Calculated properties

TiF4/TiN(100) adsorption system with a bare substrate, associative (non-dissociative) adsorption at 0.86 nm⁻²; vdW-DF2; shortest Ti(adsorbate)-N(surface) bond length 1.90 Å
TiCl4 on NH2/H-terminated AlN(10-10), one NH2 per top Al and one H per top N, associative (non-dissociative) adsorption at 1.08 nm⁻²; r2SCAN+rVV10; shortest Ti(adsorbate)-N(surface) bond length 2.23 Å; shortest N-H···Cl hydrogen bond length, from surface H to acceptor Cl 2.46 Å; largest Δd(Ti-Cl) on adsorption 0.165 Å